First-principles data

GeBiSbS$_{4}$, 2D form, in-plane ε$_{xx}$ = ε$_{yy}$ = +1%
functional: HSE06@PBE
remark: doubtful
electron affinity: 4.95 eV